Crystal & Case & Method & Remark & Result \\
\hline
amorphous Si$_3$N$_4$ surface with 4.3 NH$_2$ and 4.3 NH groups per nm² & O atom (in C6O6W; bonded to C; 5.4 Å above the adsorbate-free surface's top heavy atom) of reacted W(CO)6 (inserted into a surface Si-N bond), coverage = 0.86/nm2 & r²SCAN on r²SCAN+rVV10 geometries & one small patch, and a learned potential made the glass; the surface is metastable, as it has a lower form; other products may be lower & ground-state Bader charge of O -1.15 e; O Bader charge (core-hole state, incl. hole charge) -0.68 e; Bader electron gain ΔN of the adsorbate in response to core ionization (overestimates the transferred charge) 0.16 \\
dissociation of an isolated C$_2$H$_5$F molecule into CH$_2$FCH$_2$ and H⁻ upon capture of a free electron & parent molecule: fluoroethane & CCSD(T)//ωB97X-D3(BJ) & not checked against measurements & thermochemical onset at 0 K 3.64 eV \\
the reaction cyclo[C(CH2CH3)(SiCl2)CHCHCHCH]* → (EtCp)* + SiCl2* on Ni-terminated δ-Ni2Si(100) (axes b < a < c) & - & optB88-vdW//rev-vdW-DF2 & the same calculation in rev-vdW-DF2 missed its lab check & E$_a$ from the adsorbed reactant 1.22 eV \\
amorphous phase of GeS$_2$ & reaction Ge-S + HF → Ge-F + H-S of one molecule with one Ge-S bond, one bond chosen as representative, 2.23 Å long, coordination 4 S at the attacked Ge and 2 Ge at the leaving S, angle at that S 109° & r²SCAN+rVV10 & this method missed its lab check on reaction energies; a learned potential made the glass & G(products) − G(reactants) at 25 °C with each gas at 1 bar 0.61 eV; G(products) − G(reactants) at 400 °C with each gas at 1 bar 1.14 eV; G(products) − G(reactants) at 900 °C with each gas at 1 bar 1.81 eV \\
two-atom system of uncharged Re and Pb in free space & lowest state found, referenced to the free atoms & scalar-relativistic MP2 & not checked against measurements; lacks spin-orbit coupling, which matters here & potential energy of interaction with the atoms 2.2 Å apart 0.542 eV; potential energy of interaction with the atoms 2.4 Å apart -0.813 eV \\
the aqueous cleavage of the Si-H bond of Si(OSiH3)2(SiH3)-H (a cluster model of silicon's native oxide) by F⁻ & 3 further explicit waters, etchant at 1 mol/L, associative path & ωB97M-V/SMD//B3LYP-D4 & this method missed its lab check & G(reactant complex) − G(separated reactants) at 25 °C 22.6 kJ/mol; free energy of the adduct intermediate relative to the isolated reactants at 25 °C 19.8 kJ/mol; ΔG(separated reactants → TS2) for Si–H bond cleavage with transfer of H at 25 °C 71.4 kJ/mol; G$_{rel}$ of the product complex (25 °C, reference: infinitely separated reactants) -65.8 kJ/mol \\
dried a-SiO$_2$ with strained, exposed Si sites and 1.4 free OH/nm² & reaction O-H* + PH3 → O-PH2* + H2, surface cell area 1.45 nm² & HSE06-D3(BJ)//r²SCAN+rVV10 & r2SCAN+rVV10 missed its lab check on barriers; one patch of a glass that a learned potential made; other bonds change too; the slab has a lower form & reaction barrier from the adsorbed state 3.34 eV; apparent activation energy relative to the separated reactants 2.62 eV \\
gas-phase dissociation Si(OtBu)2 → Si(OtBu) + OtBu & - & PBE0-D3(BJ)//ωB97X-D3(BJ) & not checked against measurements & bond dissociation energy at 0 K 4.57 eV \\
reaction Cu(dmap)2* → Cu(CH3N(CH3)CH2C(CH3)O)(dmap)* + H* on Al-terminated θ-CuAl2(001) precovered with 21.9 Cu per nm² & 1.83 nm² cell, dmap: 1-dimethylamino-2-propoxide & harmonic transition-state theory on optB88-vdW//rev-vdW-DF2 & the same calculation in rev-vdW-DF2 missed its lab check on clean surfaces' barriers; the layer has a lower arrangement that the search missed; the barrier may be far too high, as the path may not begin at the reactant's lowest pose; the surface itself rearranges; the layer rearranges into a lower form than its reference; the layer is metastable; may be too fast, as any rise to the separated fragments isn't counted & log10 of the probability of reaction per surface impingement from the gas at 300 °C 0.0 \\
dissociation step *Al(CH$_3$)$_2$Br → *Al(CH$_3$)Br + *CH$_3$ on the (321) facet of Mo & - & RPBE//rev-vdW-DF2 & the saddle is mainly another motion than the bond's breaking; further bonds break past the saddle; the top lies below the separated reactants or products & E$_a$ from the adsorbed reactant -0.03 eV; E$_{TS}$ − E(gas-phase reactant) -1.57 eV \\
two-atom system of uncharged H and Cd in free space & lowest-lying state found, unrestricted orbitals & scalar-relativistic r²SCAN & - & expectation value of S² at a separation of 0.05 Å 0.76; expectation value of S² at a separation of 0.07 Å 0.76; expectation value of S² at a separation of 0.1 Å 0.76; expectation value of S² at a separation of 0.125 Å 0.76; expectation value of S² at a separation of 0.15 Å 0.76; expectation value of S² at a separation of 0.2 Å 0.76 \\
Pca2_1 HfO$_2$ (001) slab in vacuum (6 cation layers) & polarization along c, 1×2 surface cell, positive and negative polar surfaces bearing 2 OH⁻ and 2 H⁺ respectively, Sm-doped (2 on Hf sites, with 1 O vacancy, per 52 Å² cell), dopants in the surface cation layer on the positive side & r²SCAN+rVV10 & this method missed its lab check; includes a lasting rearrangement of the host; the doped film is only metastable with the dopants in the middle & segregation energy from the film's middle (negative if favorable) -0.511 eV per Sm \\
two-atom system of uncharged V and Ga in free space & lowest-lying electronic state obtained & scalar-relativistic r²SCAN & - & HOMO eigenvalue at an interatomic distance of 0.6 Å -2.83 eV; HOMO eigenvalue at an interatomic distance of 0.7 Å -3.39 eV; HOMO eigenvalue at an interatomic distance of 0.8 Å -3.34 eV; HOMO eigenvalue at an interatomic distance of 0.9 Å -3.56 eV; HOMO eigenvalue at an interatomic distance of 1 Å -3.88 eV; HOMO eigenvalue at an interatomic distance of 1.1 Å -3.86 eV \\
non-crystalline InGaZnO$_4$ formed by cooling at 270 kelvin per picosecond & In atom (bonded to 5 O; to 6 O without the defect; 3.03 Å from the defect) at an O vacancy holding one H (charge +1; as H on metal; the missing O was bonded to 2 In and 2 Zn; nearest metals Zn at 1.7 Å, Zn at 2.0 Å, In at 2.1 Å, In at 3.0 Å and In at 3.5 Å) & HSE06 on r²SCAN geometries & such values missed their lab check, which had only other elements; a learned potential made the glass; the sign means little, as η is near 1 & C_Q (e²qQ/h) of ¹¹⁵In 312 MHz \\
amorphous Ga2O3 & O atom (neighbours Ga at 1.86 Å (which has 4 O), Ga at 1.91 Å (4 O), Ga at 2.03 Å (5 O); 3.89 Å from the defect) at interstitial H (charge -1; as H on metal; nearest metals Ga at 1.6 Å, Ga at 1.9 Å, Ga at 2.8 Å, Ga at 2.9 Å and Ga at 2.9 Å) & HSE06 on r²SCAN geometries & such values missed their lab check; a learned potential made the glass; usually not the lowest form at this charge & ¹⁷O quadrupolar coupling constant C_Q 5.89 MHz; η$_Q$ 0.62 \\
a-HfO$_2$ slab with 6.7 surface OH per nm² & reaction O-[C3H9Si]* + HfCl4 → O-HfCl3* + [C3H9Si]Cl at a full inhibitor layer of (dimethylamino)trimethylsilane (bound by SiMe3(NMe2) + H* → SiC3H9* + C2H7N; 2.5 per nm²), at a gas pressure of 10 Pa, in a 1.19 nm² simulation cell & transition-state theory on HSE06-D3(BJ)//r²SCAN+rVV10 & not checked against measurements; one patch of a glass that a learned potential made; with estimated vibrations & base-10 logarithm of the per-site net rate in s⁻¹ at 150 °C, assuming no competing reactions -2.5; base-10 logarithm of the per-site net rate in s⁻¹ at 250 °C, assuming no competing reactions 0.1; base-10 logarithm of the per-site net rate in s⁻¹ at 350 °C, assuming no competing reactions -0.1 \\
tetragonal (P42/nmc) Hf0.5Zr0.5O2 with Y on 6.25% of the cation sites and compensating vacancies on 1.56% of the O sites & clamped to the polar phase's (001) plane at -2% biaxial strain, in its own lowest orientation, one quasi-random Hf15Zr15Y2O63 cell & PBEsol & not checked against measurements & average high-frequency dielectric constant ε$_∞$ 5.33 \\
elemental silicon (Si) & Mn interstitial, charge 0, spin 3/2, about C3v symmetry, nucleus: Si with 4 Si at 2.32 to 2.35 Å, 4.8 Å from the atom with the most spin & r²SCAN on HSE06 geometries & - & atomic spin population (Voronoi partitioning) 0.014 electrons \\
clean (0001) facet of Ru & reaction HfCp(NMe2)3 → C11H22HfN3* + H* (by C-H scission; HfCp(NMe2)3 = (cyclopentadienyl)tris(dimethylamido)hafnium) at a full inhibitor layer of thiophene (bound by thiophene → C4H4S*; 2.5 per nm²), surface cell area 1.57 nm² & r²SCAN+rVV10 & - & transition-state Bader charge of the reacting Ru atom 0.08 e; transition-state Bader charge of the reacting C atom 0.40 e; transition-state Bader charge of the reacting H atom -0.12 e \\
Cu2O(100) with 5.6 bridging OH per nm² (a model of copper's native oxide), carrying the product of O-H* + RuO4 → O-RuO3(OH)* & reaction RuO3(OH)* + H2 → RuHO2(OH)2*, surface cell area 1.43 nm² & optB88-vdW//r²SCAN+rVV10 & not checked against measurements; a spin crossing wasn't calculated; its electronic state is in doubt; the precursor's own reaction is doubtful & reaction barrier from the adsorbed state 1.44 eV; apparent activation energy relative to the separated reactants 1.34 eV \\
Si-Si bond cleavage in SiH$_2$(SiH$_3$)-SiH$_3$ (a cluster model of silicon) by HF in aqueous solution & no further explicit waters, etchant at 1 mol/L, direct path with no adduct & DLPNO-CCSD(T)/CBS//B3LYP-D4 plus ωB97M-V/SMD solvation & this method missed its lab check; the change with temperature is unreliable & log10 k (Eyring, per bond, k in s⁻¹, 80 °C, 1 M etchant) -17.9 \\
gas-phase dissociation GaH(NMe2) → GaH + NMe2 & - & ωB97M-V//ωB97X-D3(BJ) & not checked against measurements & bond dissociation energy at 0 K 1.54 eV \\
D019 Ni$_3$Sn & J ∥ [11$\bar{2}$0] on (0001), single crystal, Fuchs-Sondheimer-type diffuse surfaces with p = 0 & r²SCAN + a Boltzmann size-effect model & not checked against measurements; its bulk resistivity comes from a calculation that missed its lab check & electrical resistivity at T = 295 K for a square cross-section interconnect line with 5 nm width 62.6 micro-ohm cm; electrical resistivity at T = 295 K for a square cross-section interconnect line with 10 nm width 39.9 micro-ohm cm; electrical resistivity at T = 295 K for a square cross-section interconnect line with 20 nm width 28.2 micro-ohm cm \\
CH$_2$NH on Al-terminated gamma-TiAl(110) & - & rev-vdW-DF2 & - & r(C–N) within the adsorbate 1.44 angstrom; r(N–H) within the adsorbate 1.02 angstrom \\